crystal & symmetry & functional & result & experiment \\
\hline
rhombohedral Mn2FeTaO6 (manganese iron tantalum oxide) & R3 & r2SCAN+U and HSE06 & ion-clamped dielectric constant 5.03; lattice contribution to the static dielectric constant 20.6; n 2.24; birefringence 0.082; reflectance R (hν < Eg) 0.147; electronic polarizability 15.3 Å³ per formula unit & - \\
cubic Cu6TaNbSe8 (copper tantalum niobium selenide) & F-43m & r2SCAN meta-GGA & ion-clamped dielectric constant 6.75; lattice contribution to the static dielectric constant 0.26; n 2.60; birefringence 0.000; reflectance R (hν < Eg) 0.197; electronic polarizability 57.1 Å³ per formula unit & - \\
trigonal Ca2MnO3 (calcium manganese oxide) & P-3m1 & r2SCAN+U and HSE06 & ion-clamped dielectric constant 3.68; lattice contribution to the static dielectric constant 13.6; n 1.92; birefringence 0.019; reflectance R (hν < Eg) 0.099; electronic polarizability 8.62 Å³ per formula unit & - \\
triclinic AuPS4 & P-1 & r2SCAN and r2SCAN+rVV10 & ion-clamped dielectric constant 5.58; lattice contribution to the static dielectric constant 1.37; n 2.36; birefringence 0.950; reflectance R (hν < Eg) 0.164; electronic polarizability 22.1 Å³ per formula unit & - \\
cubic YSc3O6 (yttrium scandium oxide) & Ia-3 & HSE06 hybrid DFT & ion-clamped dielectric constant 3.84; n 1.96; birefringence 0.000; reflectance R (hν < Eg) 0.105; electronic polarizability 14.7 Å³ per formula unit & - \\
monoclinic NaCrGe2O6 & C2/c & r2SCAN+U and HSE06 & ion-clamped dielectric constant 3.41; lattice contribution to the static dielectric constant 4.85; n 1.85; birefringence 0.029; reflectance R (hν < Eg) 0.089; electronic polarizability 12.2 Å³ per formula unit & - \\
monoclinic AsSeS & P21 & r2SCAN and r2SCAN+rVV10 & ion-clamped dielectric constant 6.71; lattice contribution to the static dielectric constant 1.72; n 2.59; birefringence 0.199; reflectance R (hν < Eg) 0.196; electronic polarizability 12.5 Å³ per formula unit & - \\
orthorhombic Cu2ZnSiTe2S2 & Fmm2 & r2SCAN meta-GGA & ion-clamped dielectric constant 8.79; lattice contribution to the static dielectric constant 2.98; n 2.97; birefringence 0.158; reflectance R (hν < Eg) 0.246; electronic polarizability 30.4 Å³ per formula unit & - \\
cubic calcium metasilicate perovskite & Pm-3m & r2SCAN meta-GGA & ion-clamped dielectric constant 3.55; lattice contribution to the static dielectric constant 16.4; n 1.88; birefringence 0.000; reflectance R (hν < Eg) 0.094; electronic polarizability 4.99 Å³ per formula unit & CaSiO3 (amorphous): refractive index = 1.628 (at 589 nm); CaSiO3 (wollastonite, P-1): size of the birefringence = 0.014 (single crystal, at 589 nm) \\
triclinic BaAg2TiSe3S & P1 & HSE06 hybrid DFT & ion-clamped dielectric constant 6.89; n 2.63; birefringence 0.141; reflectance R (hν < Eg) 0.201; electronic polarizability 32.9 Å³ per formula unit & - \\
Ca2Ge3O8 & C2/m & r2SCAN meta-GGA & ion-clamped dielectric constant 3.40; lattice contribution to the static dielectric constant 6.84; n 1.84; birefringence 0.092; reflectance R (hν < Eg) 0.088; electronic polarizability 16.1 Å³ per formula unit & - \\
orthorhombic germanium(IV) sulfide & - & r2SCAN and r2SCAN+rVV10 & ion-clamped dielectric constant 4.84; lattice contribution to the static dielectric constant 2.17; n 2.20; birefringence 0.197; reflectance R (hν < Eg) 0.141; electronic polarizability 10.2 Å³ per formula unit & refractive index = 2.3 (orthorhombic, single crystal, greatest principal value, yellow light) \\
AgBiMo2O8 & I-4 & HSE06 hybrid DFT & ion-clamped dielectric constant 5.05; n 2.25; birefringence 0.088; reflectance R (hν < Eg) 0.148; electronic polarizability 22.0 Å³ per formula unit & - \\
α-caesium bifluoride & I4/mcm & HSE06 hybrid DFT & ion-clamped dielectric constant 2.02; n 1.42; birefringence 0.003; reflectance R (hν < Eg) 0.030; electronic polarizability 4.44 Å³ per formula unit & - \\
CsZn2HP2O8 & Cmce & HSE06 hybrid DFT & ion-clamped dielectric constant 2.45; n 1.56; birefringence 0.019; reflectance R (hν < Eg) 0.048; electronic polarizability 15.9 Å³ per formula unit & - \\
trigonal Ba2CaO3 (barium calcium oxide) & P-3m1 & HSE06 hybrid DFT & ion-clamped dielectric constant 3.65; n 1.91; birefringence 0.003; reflectance R (hν < Eg) 0.098; electronic polarizability 12.5 Å³ per formula unit & - \\
rhombohedral lithium hydrogen difluoride (LiHF2) & R-3m & r2SCAN meta-GGA & ion-clamped dielectric constant 1.88; lattice contribution to the static dielectric constant 8.98; n 1.37; birefringence 0.096; reflectance R (hν < Eg) 0.024; electronic polarizability 1.79 Å³ per formula unit & refractive index = 1.319 (at 589 nm, middle principal value) \\
AgAuF4 & I4/mcm & HSE06 hybrid DFT & ion-clamped dielectric constant 3.14; n 1.77; birefringence 0.142; reflectance R (hν < Eg) 0.077; electronic polarizability 8.77 Å³ per formula unit & - \\
rhombohedral tricalcium silicate & R3m & HSE06 hybrid DFT & ion-clamped dielectric constant 2.90; n 1.70; birefringence 0.004; reflectance R (hν < Eg) 0.067; electronic polarizability 11.5 Å³ per formula unit & refractive index = 1.718 (hatrurite, at 589 nm, along c), size of the birefringence = 0.006 (hatrurite, at 589 nm, approximate value, natural mineral) \\
SrNb2V2O11 & R-3m & HSE06 hybrid DFT & ion-clamped dielectric constant 4.18; n 2.04; birefringence 0.126; reflectance R (hν < Eg) 0.118; electronic polarizability 29.5 Å³ per formula unit & - \\
orthorhombic FeGaF5 (iron gallium fluoride) & Immm & HSE06 hybrid DFT & ion-clamped dielectric constant 2.18; n 1.48; birefringence 0.012; reflectance R (hν < Eg) 0.037; electronic polarizability 5.98 Å³ per formula unit & - \\
triclinic platinum pyrophosphate (PtP2O7) & P-1 & HSE06 hybrid DFT & ion-clamped dielectric constant 3.48; n 1.87; birefringence 0.160; reflectance R (hν < Eg) 0.091; electronic polarizability 13.3 Å³ per formula unit & - \\
Eu2GeSe4 & P21 & PBEsol+U & ion-clamped dielectric constant 7.07; lattice contribution to the static dielectric constant 6.14; n 2.66; birefringence 0.055; reflectance R (hν < Eg) 0.206; electronic polarizability 30.5 Å³ per formula unit & - \\
monoclinic Sr2BiSbO6 & C2/m & r2SCAN meta-GGA & ion-clamped dielectric constant 4.61; lattice contribution to the static dielectric constant 23.2; n 2.15; birefringence 0.054; reflectance R (hν < Eg) 0.133; electronic polarizability 19.3 Å³ per formula unit & - \\